Computed values

Within r²SCAN, the (111) surface of PdLa2BaO5 in P4/mbm (remark: may be polar) is found to have an E_surf of 1.3 J/m^2.
Within r²SCAN, the (001) surface of HfPSe in Pnma is found to have an E_surf of 0.0 J/m^2.
Within r²SCAN+rVV10, the (010) surface of NiSe2 in Pnnm is found to have an E_surf of 0.5 J/m^2.
Within r²SCAN, the (111) surface of PtCaLiSb in F-43m is found to have an E_surf of 0.6 J/m^2.
Within r²SCAN, the (001) surface of PdLaGe in P4/nmm is found to have an E_surf of 0.5 J/m^2.
Within rev-vdW-DF2, the (0001) surface of Cu2HfCl6 in P-3 is found to have an E_surf of 0.1 J/m^2.
The (001) surface of Y2CuO2I3 in P21/m (another cut) was studied in r²SCAN+rVV10, where its E_surf equals 0.4 J/m^2.
Within r²SCAN+rVV10, the (100) surface of CaNiGe3 in I4mm (no spin) is found to have an E_surf of 1.0 J/m^2.
Within r²SCAN+rVV10, the (110) surface of pyrite-type PtP2 in Pa-3 is found to have an E_surf of 2.3 J/m^2.
The (001) surface of RhSrGe in Pnma was studied in r²SCAN, where its E_surf equals 0.5 J/m^2.
The (001) surface of inverse perovskite Ba3GeO in Pnma was studied in r²SCAN+rVV10, where its E_surf equals 0.6 J/m^2.
Within r²SCAN+rVV10, the (001) surface of CsMgPt5Bi2 in P4/mmm is found to have an E_surf of 0.3 J/m^2.